DFT results

formula; space group; case; method; remark; Arrhenius activation energy at 300 °C of the net-transport (not tracer) diffusivity of Au (across (100)) [eV]; log10 of the net-transport (not tracer) diffusivity of Au in cm²/s at 100 °C (across (100)); log10 of the net-transport (not tracer) diffusivity of Au in cm²/s at 300 °C (across (100)); log10 of the net-transport (not tracer) diffusivity of Au in cm²/s at 400 °C (across (100))
AuAl; P2_1/m, #11; Al excess of 0.2 at.%, monoclinic cell setting with β = 92°; RPBE + transition-state theory with r2SCAN vibrations; "the same calculation in r2SCAN missed its lab check on diffusion in compounds; a lower path may exist"; 1.37; -20.9; -14.5; -12.7